Simulation summary

hybrid DFT (HSE06) gives monoclinic Hf5Bi2S13 (C2/m, monoclinic) a calculated band-gap energy of 2.0 eV.